Q: What does AM05 give for tetragonal Ga₄Ge₂SeS (space group No. 82)?
A: The E_mix (ref. Ga₂GeS and Ga₂GeSe, both I4̄2d) is 2.714 meV/atom.